Calculated properties

Calculations on Nb5WCo4 [P4/mmm] with PET-OMat-S (machine-learned potential) (remark: doubtful: it relaxed to a cell whose proportions differ from the given one's by over 8%) yield a single-crystal elastic constant C44 of 55.68 GPa and an isotropic Poisson ratio (VRH) of 0.366.